First-principles data

GGA-PBEsol predicts that tetragonal Zr<sub>4</sub>Al<sub>4</sub>Te<sub>3</sub>Se (space group I4mm, no. 107) has an average DOS within approximately ±0.4 eV of the Fermi level of 0.682 states/eV per atom and an enthalpy of mixing ΔH<sub>mix</sub> from the P4/nmm end members AlZrTe and AlZrSe of 12.66 meV/atom. LDA gives a chlorine atom occupying a sulfur lattice site in tetragonal Ti<sub>5</sub>S<sub>4</sub> (space group I4/m, no. 87) (1 in 12) an average DOS within approximately ±0.4 eV of the Fermi level of 0.729 states/eV per atom. r²SCAN gives orthorhombic Mo<sub>6</sub>VNb (space group Amm2, no. 38) an average DOS within approximately ±0.4 eV of the Fermi level of 0.499 states/eV per atom. r²SCAN predicts that a zirconium atom occupying a titanium lattice site (14-fold site) in trigonal Al<sub>2</sub>Ti<sub>3</sub>Hf (space group P-3m1, no. 164) (5.56% Zr) has an average DOS within approximately ±0.4 eV of the Fermi level of 0.917 states/eV per atom. GGA-PBEsol predicts that neutral antisite scandium on the palladium sublattice (14-fold site) in tetragonal Pd<sub>4</sub>RhSc<sub>5</sub> (space group P4/mmm, no. 123) (40-atom cell) has an average DOS within approximately ±0.4 eV of the Fermi level of 0.767 states/eV per atom. vdW-DF3-opt2 predicts that Ti2Te3 (space group R-3) has an average DOS within approximately ±0.4 eV of the Fermi level of 0.800 states/eV per atom. optPBE-vdW predicts that a rhenium atom occupying a niobium lattice site (site 1 of 2) in hexagonal NbSe<sub>2</sub> (space group P6<sub>3</sub>/mmc, no. 194) (1 in 12) (remark: doubtful: a reported test of magnetic order or of stability may not show what is said of it) has an average DOS within approximately ±0.4 eV of the Fermi level of 0.591 states/eV per atom. rVV10 gives a tellurium atom occupying a selenium lattice site (site 1 of 2) in rhombohedral Pd<sub>3</sub>Se<sub>4</sub> (space group R-3m, no. 166) (1 in 16) an average DOS within approximately ±0.4 eV of the Fermi level of 0.457 states/eV per atom.